Calculated properties

r²SCAN+rVV10 run on Ca₂LaNiSr (#123) finished: density of states within about 0.2 eV of the Fermi level = 0.708 states/eV per atom
HSE06 hybrid DFT run on CoCs₂RhS₄ (#44) finished: volume = 30.7 Å³ per atom
r2SCAN meta-GGA run on Heusler Co₂MnSn, uniaxial [110] strain of +3% (remark: without LO-TO splitting) finished: highest zone-center phonon frequency = 255 cm⁻¹
HSE06 hybrid DFT run on CoPb2 (I4/mcm) finished: volume = 20.3 Å³ per atom
HSE06 hybrid DFT run on CGe₃ (#160), uniaxial [112̄0] strain of -0.75% finished: calculated band gap = 0.00 eV
rVV10 run on Mg₂O₄SnZn (#25) finished: bulk modulus = 81 GPa
BEEF-vdW run on HfPbZr (#129), in the HfZrSn lattice finished: density of states within about 0.2 eV of the Fermi level = 0.745 states/eV per atom
r2SCAN meta-GGA run on O₁₂SbSn₂Ta₃ (#1) finished: formation energy = -2.43 eV per atom